Computed values

compound	case	method	remark	segregation energy relative to a substitutional site in bulk Cu (negative = favorable segregation) [eV]
platinum impurity at the CSL Σ3 (111)[1-10] symmetric tilt boundary in face-centred cubic copper	one Cu atom replaced by solute per 0.66 nm² of GB, 2.1 Å from the boundary plane	DFT (r2SCAN)	this method missed its lab check	0.02